First-principles data

Q: What does r2SCAN+rVV10 give for Ag(PF6)2 (P-1)?
A: The mean spins with what they induce (Ag) is 1 μB.

Q: What does r²SCAN give for ScZr2Ga2 (P4/mbm)?
A: The mean spins with what they induce (Sc) is 0.48 μB and the mean spins with what they induce (Zr) is 0.28 μB.

Task: estimate the r2SCAN+U result for Ca2TaMoO6 (C2/m).
Answer: mean spins with what they induce (Mo) 3 μB

Task: estimate the r2SCAN+U result for SrEuPBr (R3m).
Answer: mean spins with what they induce (Eu) 6.98 μB